Computed values

compound  system  method  remark  ΔE$_{a}$,app (covered − clean), with gas-phase reference states [eV]
the reaction H2O2* + Cl* → OOH* + HCl* on Rh(111) precovered with 6.0 Cl per nm²  1.01 nm² cell  rev-vdW-DF2  this method missed its lab check on clean surfaces' barriers; only an estimate, as no saddle converged; the clean surface's value is doubtful; the top lies below the separated reactants or products  0.26
reaction MoCl$_{4}$* + H* → MoCl$_{3}$* + HCl* on Mo(321) precovered with 10.8 H per nm²  1.11 nm² cell  r2SCAN+rVV10//rev-vdW-DF2  the same calculation in rev-vdW-DF2 missed its lab check on clean surfaces' barriers; the layer rearranges into a higher form than its reference, and a lower one may exist; only an estimate, as no saddle converged; the clean surface's value is doubtful  0.80
reaction Si3H8* → SiH3SiH2* + SiH3* on Co/Si-terminated CoSi(100) precovered with 3.2 Me-amd per nm²  1.56 nm² cell, Me-amd: N,N'-dimethylacetamidinate  rev-vdW-DF2  this method missed its lab check on clean surfaces' barriers; the layer has a lower arrangement that the search missed; the barrier may be far too high, as the path may not begin at the reactant's lowest pose; the barrier may be too low, as DFT didn't follow the whole path; the clean surface's cell may differ in width  4.00
Cl elimination from adsorbed SiHCl$_{3}$ to adsorbed SiHCl$_{2}$ on Si-terminated PtSi(011) (lattice axes b < a < c) carrying 5.1 F/nm²  1.58 nm² cell  rev-vdW-DF2  this method missed its lab check on clean surfaces' barriers; the clean surface's value is doubtful  1.28
SiH$_{2}$I$_{2}$* dissociation into SiHI$_{2}$* and H* on Si-terminated Mo$_{3}$Si(110) with 8.9 preadsorbed Cl atoms per nm²  1.35 nm² cell  optB88-vdW//rev-vdW-DF2  the same calculation in rev-vdW-DF2 missed its lab check on clean surfaces' barriers; the barrier may be too high, as the path starts above the reactants' lowest state; the surface itself rearranges; the layer rearranges into a higher form than its reference, and a lower one may exist; it binds differently on the clean surface  3.83
the reaction CH3CH(CH3)OH* → CH3CH(CH3)O* + H* on Ir(111) precovered with 1.9 (MeCp) per nm²  1.61 nm² cell  RPBE//rev-vdW-DF2  it binds differently on the clean surface; the clean surface's cell may differ in width  0.30
the reaction Ru(acac)2(CO)2* + O* → Ru(acac)2(CO)* + CO2* on Ru(0001) precovered with 7.5 O per nm²  1.59 nm² cell, acac: acetylacetonate  r2SCAN+rVV10//rev-vdW-DF2  the same calculation in rev-vdW-DF2 missed its lab check on clean surfaces' barriers; only an estimate, as no saddle converged; the clean surface's cell may differ in width; the clean surface's value is doubtful  2.40
reaction Ti(CH3)Cl3* → Ti(CH2)Cl3* + H* on Al-terminated γ-TiAl(110) precovered with 8.8 Cl per nm²  1.37 nm² cell  RPBE//rev-vdW-DF2  the layer has a lower arrangement that the search missed; the surface itself rearranges; counts from the reactant's rearranged layer; the search may have missed a lower arrangement of the layer; may include a further rebuilding of the surface; the layer is metastable; it binds differently on the clean surface  2.10